Calculated properties

| Formula | Functional | Remark | Result |
|---|---|---|---|
| Si$_{39}$Te$_{61}$ glass | r2SCAN+rVV10 | a learned potential made the glass | volumetric mass density 4.296 g/cm³; Young's modulus 21.602 GPa; average coordination number Z 2.790; average bond length 2.519 Å; formation energy 0.027 eV/atom |
| 55.3SrO–38.3SiO$_2$–6.4Y$_2$O$_3$ glass (mol%) | a learned potential | - | volumetric mass density 3.944 g/cm³; total atomic number density 64.522 atoms/nm³; average cation coordination number 5.769 |
| amorphous Ti89Nb11 oxide | r2SCAN+rVV10 | a learned potential made the glass | density d 3.99 g/cm³ |
| Ge$_{39}$Si$_{13}$Se$_{48}$ glass | a learned potential | - | volumetric mass density 4.206 g/cm³; total atomic number density 36.245 atoms/nm³; MCN 3.045 |
| 85.7GeO$_2$–10.3Nb$_2$O$_5$–4Bi$_2$O$_3$ glass (mol%) | r2SCAN+rVV10 | a learned potential made the glass; the cells have voids | density d 3.99 g/cm³ |
| 19Ta$_2$O$_5$–36.9ZrO$_2$–29.8HfO$_2$–14.3SiO$_2$ glass (mol%) | r2SCAN+rVV10 | a learned potential made the glass | volumetric mass density 6.644 g/cm³; Young's modulus 99.065 GPa; average cation coordination number 5.800; average bond length 2.023 Å; formation energy -3.356 eV/atom |
| Ge$_{48}$S$_{52}$ glass | r2SCAN+rVV10 | a learned potential made the glass | volumetric mass density 3.570 g/cm³; Young's modulus 32.145 GPa; average coordination number Z 2.927; average bond length 2.347 Å; formation energy -0.182 eV/atom |
| amorphous Ta73Hf19Nb8 oxide | r2SCAN+rVV10 | a learned potential made the glass | density d 7.55 g/cm³ |
| 57.5In$_2$O$_3$–42.5ZnO glass (mol%) | r2SCAN+rVV10 | a learned potential made the glass | volumetric mass density 6.569 g/cm³; Young's modulus 99.711 GPa; average cation coordination number 5.198; average bond length 2.117 Å; formation energy -1.707 eV/atom |
| Sb$_{29}$Ge$_{21}$S$_{50}$ glass | r2SCAN+rVV10 | a learned potential made the glass | volumetric mass density 4.097 g/cm³; Young's modulus 24.696 GPa; average coordination number Z 2.717; average bond length 2.456 Å; formation energy -0.160 eV/atom |
| Si$_{0.85}$Y$_{0.09}$Al$_{0.06}$O$_{1.023}$N$_{0.601}$ glass | r2SCAN+rVV10 | a learned potential made the glass | density d 2.89 g/cm³ |
| amorphous Zr53Sr47 oxynitride with 17% N | r2SCAN+rVV10 | a learned potential made the glass | volumetric mass density 4.792 g/cm³; Young's modulus 78.929 GPa; average cation coordination number 5.779; average bond length 2.335 Å; formation energy -3.080 eV/atom |
| amorphous Hf46La39Zr15 oxide | r2SCAN+rVV10 | a learned potential made the glass | density d 7.53 g/cm³ |
| amorphous Ti79La13Nb8 oxide | r2SCAN+rVV10 | a learned potential made the glass | volumetric mass density 4.446 g/cm³; Young's modulus 115.441 GPa; average cation coordination number 6.010; average bond length 2.046 Å; formation energy -3.346 eV/atom |
| Sb$_{33}$Ge$_5$Te$_{62}$ glass | r2SCAN+rVV10 | a learned potential made the glass | volumetric mass density 5.796 g/cm³; Young's modulus 21.688 GPa; average coordination number Z 2.620; average bond length 2.870 Å; formation energy 0.008 eV/atom |
| 75.4Al$_2$O$_3$–24.6TiO$_2$ glass (mol%) | r2SCAN+rVV10 | a learned potential made the glass | density d 3.34 g/cm³ |
| amorphous Sn50In25Zn25 oxide | r2SCAN+rVV10 | a learned potential made the glass | volumetric mass density 6.426 g/cm³; Young's modulus 102.106 GPa; average cation coordination number 5.441; average bond length 2.077 Å; formation energy -1.713 eV/atom |
| Ge$_{24}$Te$_{48}$S$_{28}$ glass | r2SCAN+rVV10 | a learned potential made the glass | volumetric mass density 4.508 g/cm³; Young's modulus 18.735 GPa; average coordination number Z 2.523; average bond length 2.496 Å; formation energy -0.076 eV/atom |
| Si$_{0.61}$Al$_{0.39}$O$_{1.14}$N$_{0.443}$ glass | a learned potential | - | volumetric mass density 2.700 g/cm³; total atomic number density 80.624 atoms/nm³; average cation coordination number 4.101 |
| 71SiO$_2$–25.8B$_2$O$_3$–3.2Al$_2$O$_3$ glass (mol%) | r2SCAN+rVV10 | a learned potential made the glass | volumetric mass density 2.106 g/cm³; Young's modulus 49.068 GPa; average cation coordination number 3.596; average bond length 1.541 Å; formation energy -2.795 eV/atom |
| 86.5SiO$_2$–8.1Na$_2$O–5.4ZnO glass (mol%) | r2SCAN+rVV10 | a learned potential made the glass | density d 2.42 g/cm³ |
| 60La$_2$O$_3$–40Ga$_2$O$_3$ glass (mol%) | r2SCAN+rVV10 | a learned potential made the glass | density d 5.89 g/cm³ |
| Ge$_{43}$Te$_{57}$ glass | r2SCAN+rVV10 | a learned potential made the glass | volumetric mass density 5.480 g/cm³; Young's modulus 26.729 GPa; average coordination number Z 2.890; average bond length 2.710 Å; formation energy 0.061 eV/atom |
| Sb$_{12}$Si$_9$Se$_{79}$ glass | a learned potential | - | volumetric mass density 4.215 g/cm³; total atomic number density 31.919 atoms/nm³ |
| Ge$_{31}$Ga$_9$Se$_{33}$Te$_{27}$ glass | r2SCAN+rVV10 | a learned potential made the glass | volumetric mass density 4.938 g/cm³; Young's modulus 24.008 GPa; average coordination number Z 2.888; average bond length 2.532 Å; formation energy -0.161 eV/atom |
| Si$_{0.7}$Al$_{0.2}$Ca$_{0.1}$O$_{0.863}$N$_{0.625}$ glass | r2SCAN+rVV10 | a learned potential made the glass | volumetric mass density 2.818 g/cm³; Young's modulus 143.920 GPa; average cation coordination number 4.250; average bond length 1.825 Å; formation energy -2.204 eV/atom |
| 56.2Al$_2$O$_3$–43.8SrO glass (mol%) | r2SCAN+rVV10 | a learned potential made the glass | density d 3.49 g/cm³ |
| amorphous Si65Sr35 oxide | a learned potential | - | volumetric mass density 3.134 g/cm³; total atomic number density 66.401 atoms/nm³; average cation coordination number 4.969 |
| amorphous P5Se95 | r2SCAN+rVV10 | a learned potential made the glass | volumetric mass density 4.140 g/cm³; Young's modulus 12.237 GPa; average coordination number Z 2.050; average bond length 2.345 Å; formation energy 0.084 eV/atom |
| Si$_{0.72}$Mg$_{0.28}$O$_{0.86}$N$_{0.573}$ glass | r2SCAN+rVV10 | a learned potential made the glass | density d 2.82 g/cm³ |
| 93SiO$_2$–7P$_2$O$_5$ glass (mol%) | r2SCAN+rVV10 | a learned potential made the glass | volumetric mass density 2.222 g/cm³; Young's modulus 61.302 GPa; average cation coordination number 4.026; average bond length 1.612 Å; formation energy -2.857 eV/atom |
| amorphous Zr80N20 | r²SCAN | a learned potential made the glass | density d 6.43 g/cm³ |